DFT results

1. P-3m1 ZrS2(0001) on I4/mmm K2HgO2(001): r²SCAN+rVV10 W_sep 0.318 J/m^2, shortest interfacial contact distance 3.19 Å, interface dipole Δ 2.21 eV
2. hexagonal NbN(10-11)/bcc W(111) interface: r²SCAN+rVV10 W_sep 5.11 J/m^2, shortest interfacial contact distance 2.04 Å, work function of the film minus that of the substrate -0.709 eV
3. Im-3m Ta(110) on Fm-3m Cu(111): r²SCAN+rVV10 W_sep 4.09 J/m^2, shortest interfacial contact distance 2.50 Å, work function of the film minus that of the substrate 0.0270 eV
4. tetragonal Ba3In2O6(001)/cubic BaSnO3(100) interface: r²SCAN+rVV10 W_sep 2.94 J/m^2, shortest interfacial contact distance 2.04 Å, interface dipole Δ -1.26 eV